Calculated properties

Task: estimate the DFT (r2SCAN) result for an O atom (bonded to 1 In, 1 Ga and 1 Zn at 1.80 to 2.02 Å) in low-density amorphous InGaZnO4 (4.75 g/cm³) (defect-free, quenched sample 5) (remark: such values missed their lab check; a learned potential made the glass).
Answer: C_Q(¹⁷O) 4.60 MHz and quadrupolar asymmetry parameter η_Q 0.63